DFT results

According to r²SCAN, CuScZrS4 [Imma] has a V_avg (vs. Li, lower cutoff 0.05 V) of 0.89 V, a specific capacity for lithium down to 0.05 V of 654 mAh/g and a volume change on Li uptake down to 0.05 V of 70 %.